| Crystal | Space group | System | Method | Remark | Result |
|---|---|---|---|---|---|
| Si (silicon) | - | H–Zn defect pair (H_{i}–Zn_{Si}), most favourable atomic arrangement for each defect charge | DD-r2SCAN | - | transition level ε(0/−1) measured from the VBM 0.26 eV; pressure coefficient of ε(0/-1) − E_V -5 meV/GPa; linear pressure coefficient of E_CBM − ε(0/-1) -12 meV/GPa |
| BiSbTe3 | P2/m | Cu replacing Sb (Cu_{Sb}), atomically ordered alloy | r2SCAN+rVV10 | - | Bader charge of the Cu atom in charge state -2 0.21 e |
| bare a-Al2O3 surface | - | C atom (in C4H12NSi; bonded to 3 H and N; one of 2 alike) of reacted SiMe3(NMe2) (split into C4H12NSi (on Al and O) and CH3 (on Al)), adsorption density 0.90 nm⁻² | r2SCAN ΔSCF on r2SCAN+rVV10 geometries | its lab check passed, but had no case like this; one small patch, and a learned potential made the glass; other products may be lower | C 1s binding energy (referenced to the vacuum level of the adsorbate-free surface, calibrated to one measured line) 291.72 eV |
| quartz-type germanium dioxide | - | F–F defect pair (F_{O}–F_{O}), charge +1, spin 1/2, about C1 symmetry, nucleus: O with 2 Ge at 1.75 Å, 1.75 Å from the atom with the most spin | DD-PBE0 on HSE06 geometries | this charge is never the stable one | isotropic ¹⁷O hyperfine constant A_iso -77.2 MHz; A_dip(¹⁷O) (A∥ = A_iso + 2A_dip) -13.8 MHz; electric quadrupole interaction constant eQV_zz/h of O-17 -7.39 MHz; N↑ − N↓ in the atom's Voronoi cell 0.081 electrons |